1. Al1 Lu1 Mg1 Y1 (F-43m), in the MgLaYAl lattice: HSE06 calculated band gap Eg 0.00 eV
2. RuPdAl2 (P4/mmm): HSE06 density of states N(E) averaged over approximately EF ± 0.4 eV 0.157 states/eV per atom
3. Pb1 Se1 Sn2 Te3 Zn1 (Amm2): PBEsol formation energy -0.31 eV per atom
4. Pb2SeTe (R-3m): r2SCAN a 4.495 Å, length of lattice vector c 43.99 Å, density 8.038 g/cm³, nearest-neighbor distance averaged over all atoms 3.160 Å, shortest bond length from Te to its first coordination sphere 3.243 Å, longest Te bond length in the first coordination shell 3.247 Å
5. Al1 B2 Ga2 N5 (Imm2): MS-PBEl (remark: doubtful) hole eff. mass (directional harmonic avg.) 0.790 m₀
6. I5 In2 K3 (I4/mmm): mBEEF average electron effective mass 0.39 m₀
7. RbK3I4Br2Cl2 (P1): PBEsol average electron effective mass 0.70 m₀
8. Cd1 Cl1 Li1 Se1 (R3m): TASK average electron effective mass 0.26 m₀
9. Nb3 Pd1 (Pm-3n): rev-vdW-DF2 volume per atom 17.2 Å^3/atom
10. AuZrPO5 (C2/c): PBEsol calculated minimum direct energy gap 2.501 eV
11. Cd1 Cu2 S1 Se1 Si1 Te2 (P1): MACE-MPA-0 (machine-learned potential) vt (polycrystal) 1.927 km/s, θD from the mean sound velocity 219.8 K
12. Cd1 Mg1 S2 (R3m), under 1.5 GPa pressure: PBEsol volume per atom 23.1 Å^3/atom
13. Ag1 Ga1 S1 Se1 (C2/m): r²SCAN+rVV10 density of states N(E) averaged over approximately EF ± 0.2 eV 0.596 states/eV per atom
14. Cu1 Pt1 Ti4 (P4/mmm): BEEF-vdW density of states N(E) averaged over approximately EF ± 0.2 eV 0.732 states/eV per atom
15. Au2 Mg1 Se4 Si1 (I-42m): BEEF-vdW volume per atom 26.1 Å^3/atom
16. Cd1 Cu2 Sr1 (R-3m): MACE-MPA-0 (machine-learned potential) (remark: without LO-TO splitting) top zone-centre optical mode 176 1/cm